- Cd<sub>2</sub>HgSe<sub>2</sub>Te (P3m1, #156), Sb<sub>Te</sub>, 1 out of 4: DFT (r2SCAN) ΔE<sub>sub</sub> 0.99 eV
- Mg2CdZnSe4 (I-42m), As substituting for Se, 1 in 16: hybrid DFT (HSE06) (remark: doubtful: it includes the strain energy of another functional's geometry) ΔE<sub>sub</sub> 2.89 eV
- stannite-type Cu<sub>2</sub>HgSnSe<sub>4</sub>, Ta<sub>Sn</sub>, 1 out of 4: rMS-RPBEl (remark: doubtful: it includes the strain energy of another functional's geometry) ΔE<sub>sub</sub> 0.17 eV
- D019 Ti<sub>3</sub>Sn (P6<sub>3</sub>/mmc, #194), Ir<sub>Sn</sub>, 1 out of 6: vdW-DF-C09 (remark: doubtful: it includes the strain energy of another functional's geometry) ΔE<sub>sub</sub> 0.15 eV
- Bi4As3 (R-3m), Mg substituting for Bi (3-fold site), 1 in 16: MACE-MPA-0 (machine-learned potential) ΔE<sub>sub</sub> -0.72 eV
- MgAl<sub>2</sub> (Fddd, #70), Zn<sub>Al</sub> (next to 8 Al and 4 Mg), 1 out of 16: DFT (PBEsol) ΔE<sub>sub</sub> -0.02 eV
- Pb<sub>5</sub>STe<sub>4</sub> (C2/m, #12), Bi<sub>Pb</sub> (next to 6 Te), 1 out of 15: revTPSS (remark: doubtful: it includes the strain energy of another functional's geometry) ΔE<sub>sub</sub> 0.88 eV
- CuInTe<sub>2</sub> (Pmn2<sub>1</sub>, #31), Mg<sub>Cu</sub>, 1 out of 8: DFT (r2SCAN) (remark: doubtful) ΔE<sub>sub</sub> -0.93 eV
- Nb<sub>2</sub>Ir<sub>2</sub>GaBi (Fdd2, #43), Os<sub>Ir</sub>, 1 out of 8: DFT (LDA) (remark: doubtful: it includes the strain energy of another functional's geometry) ΔE<sub>sub</sub> 1.52 eV
- stannite-type Cu<sub>2</sub>HgSiTe<sub>4</sub>, Mo<sub>Si</sub>, 1 out of 5: DFT (r2SCAN) ΔE<sub>sub</sub> 1.02 eV
- L12 TaRh<sub>3</sub> (Pm-3m, #221), Bi<sub>Ta</sub>, 1 out of 8: rMS-RPBEl (remark: doubtful: it includes the strain energy of another functional's geometry) ΔE<sub>sub</sub> 2.63 eV
- MgTi<sub>2</sub>C (R-3m, #166), N<sub>C</sub>, 1 out of 7: DFT (r2SCAN) ΔE<sub>sub</sub> -1.86 eV